rhombohedral CdGa4As4S [R3m], substitutional In impurity at the Cd site (In_Cd) | HSE06 | transition level above valence band (+1/0): 1.24 eV | transition level below conduction band (+1/0): 0.00 eV
tetragonal TiBe12 (titanium dodecaberyllide) [I4/mmm], neutral Ti vacancy defect (v_Ti), Ti-rich conditions | r2SCAN | unrelaxed formation energy: 4.66 eV | change of net moment: 0.0 μB
hexagonal HfS2 (hafnium(IV) sulfide) [P6_3/mmc], substitutional Nb impurity at the Hf site (Nb_Hf) | r²SCAN+rVV10 with HSE06 band edges | zero phonon line (hole capture at charge 0): 1.04 eV | relaxation energy (hole capture at charge 0): 0.34 eV | mean phonon energy (hole capture at charge 0): 34 meV | lower bound on the Huang Rhys factor (hole capture at charge 0): 10.2 | classical barrier to nonradiative capture (hole capture at charge 0): 0.36 eV | emission peak if radiative (hole capture at charge 0): 0.70 eV
CaTi2O4-type magnesium aluminium oxide, substitutional Tm impurity at the Mg site (Tm_Mg), at the allowed chemical potentials that minimize its formation energy | r²SCAN with HSE06 band edges (remark: further charges may be stable) | formation energy with Fermi level in mid gap: 0.01 eV
monoclinic Fe2O2(TeO3) [P2_1/c], (10-1) facet, O-terminated, with O and Fe beneath, from the bulk band edges | HSE06 | ionization energy: 7.48 eV
monazite-type bismuth orthoarsenate, (001) facet, O-terminated, with 2 O beneath | r2SCAN | outer atoms move out from slab middle (O): 0.00 Å
orthorhombic HgCd2Te2Se [Cmc2_1], substitutional F impurity at the Se site (F_Se) | r²SCAN+rVV10 with HSE06 band edges | transition level above valence band (+1/-1): 0.83 eV | transition level below conduction band (+1/-1): 0.18 eV
monoclinic KAgHfTe2Se [P2_1/m], interstitial H (H_i), at the allowed chemical potentials that minimize its formation energy | r²SCAN+rVV10 with HSE06 band edges | formation energy with Fermi level at valence band top (charge +1): 1.43 eV | formation energy with Fermi level at valence band top (charge -1): 1.94 eV
tetragonal MgNbRu2 [P4/mmm], (100) facet, MgNb-terminated, with 2 Ru beneath | r2SCAN | work function: 3.45 eV
clinopyroxene zinc metasilicate, Si-on-Zn antisite (Si_Zn), 4e site (0, 0.77, 0.25) | r²SCAN with HSE06 band edges (remark: further charges may be stable) | unpaired electrons (charge +2): 0.00 | unpaired electrons (charge +1): 1 | unpaired electrons (charge 0): 0.00
monoclinic AlV3O9 [C2/c], Al-on-vanadium antisite (Al_V), 4e site (0, 0.49, 0.25) | r²SCAN with HSE06 band edges (remark: further charges may be stable) | zero phonon line (electron capture at charge +1): 2.50 eV | relaxation energy (electron capture at charge +1): 1.20 eV | mean phonon energy (electron capture at charge +1): 82 meV | lower bound on the Huang Rhys factor (electron capture at charge +1): 14.6 | classical barrier to nonradiative capture (electron capture at charge +1): 0.35 eV | emission peak if radiative (electron capture at charge +1): 1.30 eV
monoclinic HfO2 [P21/c], interstitial Al, in the growth that favours it most | r²SCAN with HSE06 band edges (remark: further charges may be stable) | formation energy with Fermi level in mid gap: 0.09 eV
monoclinic Ca3IrO6 [P2_1/c], (010) facet, O-terminated, with O beneath | r2SCAN | moment within spheres of topmost atoms (Ir): 1.01 μB
LaTmO3 [Pnma], interstitial La | DD-RSH-CAM (remark: further charges may be stable; 4f levels left out) | transition level above valence band (+3/+1): 5.22 eV | transition level below conduction band (+3/+1): 2.53 eV | transition level above valence band (+1/0): 5.31 eV | transition level below conduction band (+1/0): 2.44 eV | transition level above valence band (0/-1): 5.50 eV | transition level below conduction band (0/-1): 2.25 eV
La0.7Ca0.3Mg2Ni9 [R-3m], random alloy | r2SCAN | volume: 13.3 Å³ per atom
cubic Ni2Sc2O7 [Fd-3m], substitutional Fe impurity at the Ni site (Fe_Ni), chemical potentials set by the host's decomposition products | r²SCAN with HSE06 band edges (remark: further charges may be stable) | formation energy with Fermi level in mid gap: -0.01 eV
orthorhombic Cu3PSe2S2 [Pmn2_1], substitutional F impurity at the Se site (F_Se), 2a (0, 0.82, 0.13), allowed μ_i giving the lowest defect ΔH_f | r²SCAN with HSE06 band edges | formation energy with Fermi level at valence band top (charge -1): 1.83 eV
monoclinic CsSO3F (cesium fluorosulfonate) [P2_1/c], (100) facet, F-terminated, with O beneath | r2SCAN | surface energy: 0.09 J/m²
Y2O2.812Se0.188 [Ia-3], disordered solid solution | r2SCAN | formation energy: -3.67 eV per atom
PuSn3 [Pm-3m], (100) surface, ending in PuSn over 2 Sn | r2SCAN | work function: 3.43 eV
tetragonal Cu4TiSe4 [I-42m], (112) facet, terminated by 4 Cu, with 4 Se beneath, from the bulk band edges | HSE06 | electron affinity: 3.72 eV
tetragonal Dy2Be2GeO7 [P-42_1m], (100) facet, O-terminated, with Dy beneath, from the bulk band edges | r2SCAN (remark: 4f levels left out) | electron affinity: 1.26 eV
A-type lanthanum sesquioxide, Y–H complex (Y_La–H_i) | HSE06 | binding energy (positive if they attract) (Y_La(0) + H_i(+1) → Y_La–H_i(+1)): 0.25 eV | binding energy (positive if they attract) (Y_La(0) + H_i(-1) → Y_La–H_i(-1)): 0.10 eV
orthorhombic zinc germanium dinitride, substitutional Cr impurity at the Zn site (Cr_Zn) | r²SCAN with HSE06 band edges | unpaired electrons (charge +2): 2 | unpaired electrons (charge +1): 3 | unpaired electrons (charge 0): 4